DFT results

According to DFT (r2SCAN), Sr2FeIr4Ge3 (P-4m2) has a magnetization M of 0.37 μB/atom.